Calculated properties

Within PBEsol, AgIn2AsTe2 (space group I-4m2) is found to have a mean atomic volume of 31.3 Å^3/atom. Within r2SCAN, B20 nickel monosilicide (space group P2_13) (+1.2% uniaxial strain parallel to [111]) is found to have a lowest zone-center optical phonon frequency (negative if imaginary) of 118.7 cm-1. Within SCAN, RbNaZrF6 (space group P312) is found to have a computed band-gap energy of 7.86 eV. AgPbSeF (space group P4/nmm) ((001)-plane biaxial strain: -1.5%, cell clamped out of plane) was studied in r2SCAN, where its lowest zone-center optical phonon frequency (negative if imaginary) equals 39.32 cm-1, its relative permittivity ε_r (electronic contribution, averaged over directions) equals 8.573 and its long-wavelength refractive index n_∞ averaged over polarisation directions equals 2.928.